First-principles data

r2SCAN+rVV10 gives the reaction O-AlMeCl* + N2H4 → O-AlCl(NHNH2)* + CH4 (co-reactant's ligand exchange; following O-H* + AlMe2Cl → O-AlMeCl* + CH4; the grafted Al is bonded to one O and one OH of the surface) on low-cristobalite SiO2(101) carrying 4.9 single (Q³) SiOH groups per 100 Å² (1.63 nm² supercell) a Al-N distance at the transition state (a bond that the reaction forms) of 1.92 Å, a H-O distance at the transition state (a bond that the reaction forms) of 1.71 Å, a H-C distance at the transition state (a bond that the reaction forms) of 1.26 Å, a N-H distance at the transition state (a bond that the reaction breaks) of 1.05 Å, a O-H distance at the transition state (a bond that the reaction breaks) of 1.42 Å and a Al-C distance at the transition state (a bond that the reaction breaks) of 2.06 Å.